bare (100) face of TiN, reaction Ru(tmm)(CO)3 → Ru(tmm)(CO)2* + CO* (Ru(tmm)(CO)3 = tricarbonyl(trimethylenemethane)ruthenium) at a full inhibitor layer of iodoethane (bound by EtI → C2H5* + I*; 1.7 per nm²), less one molecule per cell,, 1.78 nm² cell | r2SCAN+rVV10 (remark: an unconfirmed saddle; its electronic state is in doubt) | Bader partial charge on the reacting Ti atom in the transition-state structure: 1.88 e | Bader partial charge on the reacting Ru atom in the transition-state structure: 0.75 e | Bader partial charge on the reacting C atom in the transition-state structure: 0.78 e